Computed values

Q: What does HSE06 hybrid DFT give for rhombohedral BaMnO8Se2 in R-3?
A: The sizes of the largest moments within atomic spheres (Mn) is 4.31 μB.

Q: What does HSE06 hybrid DFT give for monoclinic Br4F2Tl2U in C2/m?
A: The sizes of the largest moments within atomic spheres (U) is 1.58 μB.

Q: What does HSE06 hybrid DFT give for monoclinic AgCl8Mn3 in C2/m?
A: The sizes of the largest moments within atomic spheres (Mn) is 4.49 μB, the sizes of the largest moments within atomic spheres (Ag) is 0.42 μB and the sizes of the largest moments within atomic spheres (Cl) is 0.19 μB.

Q: What does HSE06 hybrid DFT give for monoclinic MnO4Pd in P2_1/c?
A: The sizes of the largest moments within atomic spheres (Mn) is 2.59 μB.

Q: What does HSE06 hybrid DFT give for monoclinic Cl6CrCuTl in C2?
A: The sizes of the largest moments within atomic spheres (Cr) is 2.74 μB and the sizes of the largest moments within atomic spheres (Cu) is 0.67 μB.

Task: estimate the HSE06 hybrid DFT result for monoclinic AgF6PdZn in C2/c.
Answer: sizes of the largest moments within atomic spheres (Pd) 0.63 μB and sizes of the largest moments within atomic spheres (F) 0.11 μB

Q: What does HSE06 hybrid DFT give for Na2CaWF8 in Pmmm?
A: The sizes of the largest moments within atomic spheres (W) is 1.04 μB.

Task: estimate the HSE06 hybrid DFT result for Ba2MgV2Si4O14 in P1.
Answer: sizes of the largest moments within atomic spheres (V) 1.47 μB

Task: estimate the HSE06 hybrid DFT result for Sr3Ti2MoO9 in C2/m.
Answer: sizes of the largest moments within atomic spheres (Mo) 0.96 μB

Q: What does HSE06 hybrid DFT give for monoclinic Br6La2Rb in C2/m?
A: The sizes of the largest moments within atomic spheres (La) is 0.14 μB.

Task: estimate the HSE06 hybrid DFT result for rhombohedral Ba4Nb2O12Tc in R3m.
Answer: sizes of the largest moments within atomic spheres (Tc) 0.45 μB

Task: estimate the HSE06 hybrid DFT result for orthorhombic Cl5Mn2Tl in Cmcm.
Answer: sizes of the largest moments within atomic spheres (Mn) 4.46 μB

Task: estimate the HSE06 hybrid DFT result for Cs2PtVS4 in Fddd.
Answer: sizes of the largest moments within atomic spheres (Pt) 0.36 μB

Q: What does HSE06 hybrid DFT give for monoclinic Mo4O11 in Pc?
A: The sizes of the largest moments within atomic spheres (Mo) is 1.07 μB and the sizes of the largest moments within atomic spheres (O) is 0.11 μB.

Q: What does HSE06 hybrid DFT give for NiSnTaO6 in P42nm?
A: The sizes of the largest moments within atomic spheres (Ni) is 0.96 μB.

Task: estimate the HSE06 hybrid DFT result for tavorite-type FO4PV.
Answer: sizes of the largest moments within atomic spheres (V) 0.80 μB

Task: estimate the HSE06 hybrid DFT result for trigonal Ba3HfO9Sc2 in P-3m1.
Answer: sizes of the largest moments within atomic spheres (O) 0.44 μB

Task: estimate the HSE06 hybrid DFT result for orthorhombic CrMgO3 in Pnma.
Answer: sizes of the largest moments within atomic spheres (Cr) 1.73 μB

Task: estimate the HSE06 hybrid DFT result for monoclinic IrLi2O6Tl2 in C2/m.
Answer: sizes of the largest moments within atomic spheres (Ir) 0.55 μB

Q: What does HSE06 hybrid DFT give for Rb2MgHg3F12 in R-3m?
A: The sizes of the largest moments within atomic spheres (Hg) is 0.22 μB and the sizes of the largest moments within atomic spheres (F) is 0.13 μB.

Q: What does HSE06 hybrid DFT give for Fr2KMn2F7 in I4/mmm?
A: The sizes of the largest moments within atomic spheres (Mn) is 4.22 μB.

Task: estimate the HSE06 hybrid DFT result for La2ZnRhO6 in P21/c.
Answer: sizes of the largest moments within atomic spheres (Rh) 0.58 μB

Task: estimate the HSE06 hybrid DFT result for orthorhombic Co2O12S3 in Pbcn.
Answer: sizes of the largest moments within atomic spheres (Co) 3.14 μB and sizes of the largest moments within atomic spheres (O) 0.10 μB

Task: estimate the HSE06 hybrid DFT result for trigonal Cd2Cs3F9Rb in P-3m1.
Answer: sizes of the largest moments within atomic spheres (Cd) 0.11 μB and sizes of the largest moments within atomic spheres (F) 0.10 μB